Calculated properties

Calculations on cobalt substituting for nickel (Co_Ni) in rubidium nickel aluminum oxide RbNi₂AlO₆ (#148) with the study of a defect (r2SCAN, against HSE06's band edges) yield an E_form (mid-gap Fermi level, growth conditions favoring the defect) of 0.65 eV.
Calculations on a neutral Cd vacancy in CdAl2GeAs4 (I-4) (Cd-rich) with r2SCAN+rVV10 yield a ΔEf of 2.53 eV.
Calculations on interstitial H in willemite-II Si3N4 (I-43d) with r2SCAN (remark: in a cell of 28 atoms) yield an Eb of one added H atom of -3.40 eV and a relaxation volume of one H interstitial of 2.6 Å3.
Calculations on the Ba-Mg-In compound Ba₆Mg₂₀In₃ (#166) (pair: In Mg) with a learned potential yield a minimum ΔE_swap for one atom pair (MLIP energies and geometries, no DFT relaxation) of -0.03 eV and a ΔE of the lowest-energy other atomic arrangement vs. the reference crystal by machine-learning force field (minimal cells, or any cell if clearly more stable than the reference, MLFF-relaxed and not DFT-relaxed) of -3 meV atom⁻¹.
With r2SCAN+rVV10, we obtain for the dysprosium aluminum silicide DyAl₂Si₂ (#164) an E_f of -0.42 eV atom⁻¹.
With r2SCAN+rVV10, we obtain for AlSi₆C₇H (#164) an E_f of -0.24 eV atom⁻¹.
Calculations on Ta3MoS6 (P6322) with r2SCAN+D4 yield a G of 86 GPa and an elastic modulus (E) of 208 GPa.
With r2SCAN, we obtain for Sr3PdO4 (Pmm2) a G of 55 GPa and an elastic modulus (E) of 140 GPa.